Crystal & Space group & Method & Result \\
\hline
orthorhombic CaZrO3 & Pnma & r²SCAN & RMS atomic displacement (Ca, a axis, 298 K) 0.080 angstrom; root-mean-square displacement of calcium atoms along b at 298 K 0.094 angstrom; r.m.s. amplitude of thermal vibration of Ca along the c-axis at T = 298 K 0.084 angstrom; RMS atomic displacement (Zr, a axis, 298 K) 0.058 angstrom; root-mean-square displacement of zirconium atoms along b at 298 K 0.059 angstrom; r.m.s. amplitude of thermal vibration of Zr along the c-axis at T = 298 K 0.060 angstrom \\
orthorhombic Zr6FeCl14 & Cmce & r2SCAN+rVV10 & RMS atomic displacement (Fe, a axis, 298 K) 0.086 angstrom; root-mean-square displacement of iron atoms along b at 298 K 0.085 angstrom; r.m.s. amplitude of thermal vibration of Fe along the c-axis at T = 298 K 0.084 angstrom; RMS atomic displacement (Zr, a axis, 298 K) 0.102 angstrom; root-mean-square displacement of zirconium atoms along b at 298 K 0.100 angstrom; r.m.s. amplitude of thermal vibration of Zr along the c-axis at T = 298 K 0.100 angstrom \\
Cu2HgSnSe4 & Pmn21 & r2SCAN+rVV10 & RMS atomic displacement (Cu, a axis, 298 K) 0.143 angstrom; root-mean-square displacement of copper atoms along b at 298 K 0.149 angstrom; r.m.s. amplitude of thermal vibration of Cu along the c-axis at T = 298 K 0.140 angstrom; RMS atomic displacement (Hg, a axis, 298 K) 0.168 angstrom; root-mean-square displacement of mercury atoms along b at 298 K 0.161 angstrom; r.m.s. amplitude of thermal vibration of Hg along the c-axis at T = 298 K 0.153 angstrom \\
triclinic V2Si4O11 & P-1 & r2SCAN+U & RMS atomic displacement (V, a axis, 298 K) 0.074 angstrom; root-mean-square displacement of vanadium atoms along b at 298 K 0.073 angstrom; r.m.s. amplitude of thermal vibration of V along the c-axis at T = 298 K 0.062 angstrom; RMS atomic displacement (Si, a axis, 298 K) 0.065 angstrom; root-mean-square displacement of silicon atoms along b at 298 K 0.072 angstrom; r.m.s. amplitude of thermal vibration of Si along the c-axis at T = 298 K 0.068 angstrom \\
tetragonal TiBa4Sb4 & P42/nmc & r2SCAN+rVV10 & r.m.s. amplitude of thermal vibration of Ba along the c-axis at T = 298 K 0.124 angstrom; square root of the mean-square displacement (MSD) of Ba along an axis normal to c at 298 K 0.123 angstrom; r.m.s. amplitude of thermal vibration of Ti along the c-axis at T = 298 K 0.098 angstrom; square root of the mean-square displacement (MSD) of Ti along an axis normal to c at 298 K 0.099 angstrom; r.m.s. amplitude of thermal vibration of Sb along the c-axis at T = 298 K 0.122 angstrom; square root of the mean-square displacement (MSD) of Sb along an axis normal to c at 298 K 0.117 angstrom \\
monoclinic Al3YO6 & C2/c & r²SCAN & RMS atomic displacement (Y, a axis, 298 K) 0.066 angstrom; root-mean-square displacement of yttrium atoms along b at 298 K 0.058 angstrom; r.m.s. amplitude of thermal vibration of Y along the c-axis at T = 298 K 0.060 angstrom; RMS atomic displacement (Al, a axis, 298 K) 0.059 angstrom; root-mean-square displacement of aluminum atoms along b at 298 K 0.061 angstrom; r.m.s. amplitude of thermal vibration of Al along the c-axis at T = 298 K 0.061 angstrom \\
Mn2HfWO8 & Cmmm & r2SCAN+U & RMS atomic displacement (W, a axis, 298 K) 0.061 angstrom; root-mean-square displacement of tungsten atoms along b at 298 K 0.067 angstrom; r.m.s. amplitude of thermal vibration of W along the c-axis at T = 298 K 0.049 angstrom; RMS atomic displacement (O, a axis, 298 K) 0.079 angstrom; root-mean-square displacement of oxygen atoms along b at 298 K 0.087 angstrom; r.m.s. amplitude of thermal vibration of O along the c-axis at T = 298 K 0.068 angstrom \\
triclinic RhSrF6 & P-1 & r²SCAN & RMS atomic displacement (F, a axis, 298 K) 0.116 angstrom; root-mean-square displacement of fluorine atoms along b at 298 K 0.121 angstrom; r.m.s. amplitude of thermal vibration of F along the c-axis at T = 298 K 0.122 angstrom \\
rhombohedral Ag3LaSe3 & R-3 & r2SCAN+rVV10 & r.m.s. amplitude of thermal vibration of Ag along the c-axis at T = 298 K 0.145 angstrom; square root of the mean-square displacement (MSD) of Ag along an axis normal to c at 298 K 0.155 angstrom; r.m.s. amplitude of thermal vibration of La along the c-axis at T = 298 K 0.106 angstrom; square root of the mean-square displacement (MSD) of La along an axis normal to c at 298 K 0.102 angstrom; r.m.s. amplitude of thermal vibration of Se along the c-axis at T = 298 K 0.116 angstrom; square root of the mean-square displacement (MSD) of Se along an axis normal to c at 298 K 0.114 angstrom \\
monoclinic Ca5SrS6 & C2/m & r²SCAN & RMS atomic displacement (S, a axis, 298 K) 0.088 angstrom; root-mean-square displacement of sulfur atoms along b at 298 K 0.088 angstrom; r.m.s. amplitude of thermal vibration of S along the c-axis at T = 298 K 0.088 angstrom \\
orthorhombic Na4AsO5H & Pnma & r²SCAN & RMS atomic displacement (As, a axis, 298 K) 0.095 angstrom; root-mean-square displacement of arsenic atoms along b at 298 K 0.080 angstrom; r.m.s. amplitude of thermal vibration of As along the c-axis at T = 298 K 0.083 angstrom; RMS atomic displacement (O, a axis, 298 K) 0.122 angstrom; root-mean-square displacement of oxygen atoms along b at 298 K 0.116 angstrom; r.m.s. amplitude of thermal vibration of O along the c-axis at T = 298 K 0.120 angstrom \\
K4MnMo4O15 & P-3 & r2SCAN+U & r.m.s. amplitude of thermal vibration of K along the c-axis at T = 298 K 0.166 angstrom; square root of the mean-square displacement (MSD) of K along an axis normal to c at 298 K 0.135 angstrom; r.m.s. amplitude of thermal vibration of Mn along the c-axis at T = 298 K 0.102 angstrom; square root of the mean-square displacement (MSD) of Mn along an axis normal to c at 298 K 0.098 angstrom; r.m.s. amplitude of thermal vibration of Mo along the c-axis at T = 298 K 0.098 angstrom; square root of the mean-square displacement (MSD) of Mo along an axis normal to c at 298 K 0.094 angstrom \\
layered perovskite Ta2SrLi2O7 & Cmcm & r²SCAN & RMS atomic displacement (Li, a axis, 298 K) 0.132 angstrom; root-mean-square displacement of lithium atoms along b at 298 K 0.118 angstrom; r.m.s. amplitude of thermal vibration of Li along the c-axis at T = 298 K 0.112 angstrom; RMS atomic displacement (Sr, a axis, 298 K) 0.086 angstrom; root-mean-square displacement of strontium atoms along b at 298 K 0.076 angstrom; r.m.s. amplitude of thermal vibration of Sr along the c-axis at T = 298 K 0.081 angstrom \\
orthorhombic Nb3CaO6 & Immm & r²SCAN & RMS atomic displacement (Ca, a axis, 298 K) 0.067 angstrom; root-mean-square displacement of calcium atoms along b at 298 K 0.099 angstrom; r.m.s. amplitude of thermal vibration of Ca along the c-axis at T = 298 K 0.073 angstrom; RMS atomic displacement (Nb, a axis, 298 K) 0.059 angstrom; root-mean-square displacement of niobium atoms along b at 298 K 0.053 angstrom; r.m.s. amplitude of thermal vibration of Nb along the c-axis at T = 298 K 0.054 angstrom \\
hexagonal GaFeDy3S7 & P63 & r²SCAN & r.m.s. amplitude of thermal vibration of Dy along the c-axis at T = 298 K 0.092 angstrom; square root of the mean-square displacement (MSD) of Dy along an axis normal to c at 298 K 0.093 angstrom; r.m.s. amplitude of thermal vibration of Fe along the c-axis at T = 298 K 0.093 angstrom; square root of the mean-square displacement (MSD) of Fe along an axis normal to c at 298 K 0.114 angstrom; r.m.s. amplitude of thermal vibration of Ga along the c-axis at T = 298 K 0.078 angstrom; square root of the mean-square displacement (MSD) of Ga along an axis normal to c at 298 K 0.093 angstrom \\
monoclinic CdCu2GeTe2Se2 & C2 & r2SCAN+rVV10 & RMS atomic displacement (Se, a axis, 298 K) 0.107 angstrom; root-mean-square displacement of selenium atoms along b at 298 K 0.111 angstrom; r.m.s. amplitude of thermal vibration of Se along the c-axis at T = 298 K 0.109 angstrom \\
monoclinic ScBiSr2O6 & P21/c & r²SCAN & RMS atomic displacement (Sr, a axis, 298 K) 0.084 angstrom; root-mean-square displacement of strontium atoms along b at 298 K 0.088 angstrom; r.m.s. amplitude of thermal vibration of Sr along the c-axis at T = 298 K 0.085 angstrom; RMS atomic displacement (Bi, a axis, 298 K) 0.054 angstrom; root-mean-square displacement of bismuth atoms along b at 298 K 0.054 angstrom; r.m.s. amplitude of thermal vibration of Bi along the c-axis at T = 298 K 0.054 angstrom \\
monoclinic NpPO4F & P21/c & r²SCAN & RMS atomic displacement (Np, a axis, 298 K) 0.065 angstrom; root-mean-square displacement of neptunium atoms along b at 298 K 0.064 angstrom; r.m.s. amplitude of thermal vibration of Np along the c-axis at T = 298 K 0.065 angstrom; RMS atomic displacement (P, a axis, 298 K) 0.073 angstrom; root-mean-square displacement of phosphorus atoms along b at 298 K 0.061 angstrom; r.m.s. amplitude of thermal vibration of P along the c-axis at T = 298 K 0.077 angstrom \\
orthorhombic MgBaSi & Pnma & r²SCAN & RMS atomic displacement (Si, a axis, 298 K) 0.099 angstrom; root-mean-square displacement of silicon atoms along b at 298 K 0.097 angstrom; r.m.s. amplitude of thermal vibration of Si along the c-axis at T = 298 K 0.119 angstrom \\
tetragonal FeYO4 & I41/amd & r2SCAN+U & r.m.s. amplitude of thermal vibration of Y along the c-axis at T = 298 K 0.063 angstrom; square root of the mean-square displacement (MSD) of Y along an axis normal to c at 298 K 0.081 angstrom; r.m.s. amplitude of thermal vibration of Fe along the c-axis at T = 298 K 0.058 angstrom; square root of the mean-square displacement (MSD) of Fe along an axis normal to c at 298 K 0.083 angstrom; r.m.s. amplitude of thermal vibration of O along the c-axis at T = 298 K 0.083 angstrom; square root of the mean-square displacement (MSD) of O along an axis normal to c at 298 K 0.115 angstrom \\
monoclinic BaB2F8 & C2/m & r²SCAN & RMS atomic displacement (F, a axis, 298 K) 0.160 angstrom; root-mean-square displacement of fluorine atoms along b at 298 K 0.153 angstrom; r.m.s. amplitude of thermal vibration of F along the c-axis at T = 298 K 0.169 angstrom \\
monoclinic Cd2SO6H2 & C2/c & r²SCAN & RMS atomic displacement (Cd, a axis, 298 K) 0.114 angstrom; root-mean-square displacement of cadmium atoms along b at 298 K 0.097 angstrom; r.m.s. amplitude of thermal vibration of Cd along the c-axis at T = 298 K 0.097 angstrom; RMS atomic displacement (H, a axis, 298 K) 0.153 angstrom; root-mean-square displacement of hydrogen atoms along b at 298 K 0.180 angstrom; r.m.s. amplitude of thermal vibration of H along the c-axis at T = 298 K 0.195 angstrom \\
trigonal RhCuAsO6 & P-31c & r²SCAN & r.m.s. amplitude of thermal vibration of O along the c-axis at T = 298 K 0.078 angstrom; square root of the mean-square displacement (MSD) of O along an axis normal to c at 298 K 0.075 angstrom \\
monoclinic CaGeP2O8 & C2/c & r²SCAN & RMS atomic displacement (P, a axis, 298 K) 0.068 angstrom; root-mean-square displacement of phosphorus atoms along b at 298 K 0.056 angstrom; r.m.s. amplitude of thermal vibration of P along the c-axis at T = 298 K 0.063 angstrom; RMS atomic displacement (O, a axis, 298 K) 0.082 angstrom; root-mean-square displacement of oxygen atoms along b at 298 K 0.082 angstrom; r.m.s. amplitude of thermal vibration of O along the c-axis at T = 298 K 0.084 angstrom \\
SnVO(PO4) & P-1 & r2SCAN+U & RMS atomic displacement (Sn, a axis, 298 K) 0.103 angstrom; root-mean-square displacement of tin atoms along b at 298 K 0.079 angstrom; r.m.s. amplitude of thermal vibration of Sn along the c-axis at T = 298 K 0.115 angstrom; RMS atomic displacement (V, a axis, 298 K) 0.068 angstrom; root-mean-square displacement of vanadium atoms along b at 298 K 0.073 angstrom; r.m.s. amplitude of thermal vibration of V along the c-axis at T = 298 K 0.070 angstrom \\
Na2C2O4 & P21/c & r²SCAN & RMS atomic displacement (O, a axis, 298 K) 0.149 angstrom; root-mean-square displacement of oxygen atoms along b at 298 K 0.114 angstrom; r.m.s. amplitude of thermal vibration of O along the c-axis at T = 298 K 0.118 angstrom \\
monoclinic K4Mo2O6S2·3H2O & C2/c & r²SCAN & RMS atomic displacement (O, a axis, 298 K) 0.176 angstrom; root-mean-square displacement of oxygen atoms along b at 298 K 0.177 angstrom; r.m.s. amplitude of thermal vibration of O along the c-axis at T = 298 K 0.180 angstrom; RMS atomic displacement (H, a axis, 298 K) 0.214 angstrom; root-mean-square displacement of hydrogen atoms along b at 298 K 0.217 angstrom; r.m.s. amplitude of thermal vibration of H along the c-axis at T = 298 K 0.220 angstrom \\
hexagonal Bi2Zn2Ba2O & P63/mmc & r2SCAN+rVV10 & r.m.s. amplitude of thermal vibration of O along the c-axis at T = 298 K 0.091 angstrom; square root of the mean-square displacement (MSD) of O along an axis normal to c at 298 K 0.112 angstrom \\
orthorhombic Sn2Ta & Fddd & r²SCAN & RMS atomic displacement (Ta, a axis, 298 K) 0.063 angstrom; root-mean-square displacement of tantalum atoms along b at 298 K 0.060 angstrom; r.m.s. amplitude of thermal vibration of Ta along the c-axis at T = 298 K 0.064 angstrom; RMS atomic displacement (Sn, a axis, 298 K) 0.090 angstrom; root-mean-square displacement of tin atoms along b at 298 K 0.092 angstrom; r.m.s. amplitude of thermal vibration of Sn along the c-axis at T = 298 K 0.099 angstrom \\
BaAlSiH & P3m1 & r²SCAN & r.m.s. amplitude of thermal vibration of Ba along the c-axis at T = 298 K 0.099 angstrom; square root of the mean-square displacement (MSD) of Ba along an axis normal to c at 298 K 0.089 angstrom; r.m.s. amplitude of thermal vibration of Al along the c-axis at T = 298 K 0.093 angstrom; square root of the mean-square displacement (MSD) of Al along an axis normal to c at 298 K 0.085 angstrom; r.m.s. amplitude of thermal vibration of Si along the c-axis at T = 298 K 0.112 angstrom; square root of the mean-square displacement (MSD) of Si along an axis normal to c at 298 K 0.080 angstrom \\
triclinic V2NiTe2O10 & P-1 & r2SCAN+U & RMS atomic displacement (Te, a axis, 298 K) 0.073 angstrom; root-mean-square displacement of tellurium atoms along b at 298 K 0.070 angstrom; r.m.s. amplitude of thermal vibration of Te along the c-axis at T = 298 K 0.073 angstrom; RMS atomic displacement (O, a axis, 298 K) 0.090 angstrom; root-mean-square displacement of oxygen atoms along b at 298 K 0.083 angstrom; r.m.s. amplitude of thermal vibration of O along the c-axis at T = 298 K 0.086 angstrom \\
orthorhombic BiLa3O7 & Cmcm & r²SCAN & RMS atomic displacement (O, a axis, 298 K) 0.101 angstrom; root-mean-square displacement of oxygen atoms along b at 298 K 0.092 angstrom; r.m.s. amplitude of thermal vibration of O along the c-axis at T = 298 K 0.087 angstrom \\